Formula & Space group & System & Functional & Result \\
\hline
Rb2RuI6 & Fm-3m & (111) surface, 12.7 Å film & PBEsol+DMFT & maximum PM-phase persistent d-shell moment 1.831 Bohr magnetons; maximum instantaneous local moment of a d shell 2.194 Bohr magnetons \\
Ta5Nb5C2N3 & P3m1 & - & hybrid DFT (HSE06) & formation energy -0.9 eV per atom \\